DFT results

GaAl2As3 [Imm2]; MACE-MPA-0+D3(BJ) (machine-learned potential); ΔHf: -0.39 eV atom⁻¹
Mo2S3Te [Cm], nanosheet, 1 monolayer; PBE+D3(BJ); ΔHf: -0.72 eV atom⁻¹
MoCo2B4 [Immm]; LDA; ΔHf: -0.49 eV atom⁻¹
GeSTe3 [Cm], nanosheet, 1 monolayer; LDA (remark: doubtful: it includes the strain energy of another functional's geometry); ΔHf: 0.05 eV atom⁻¹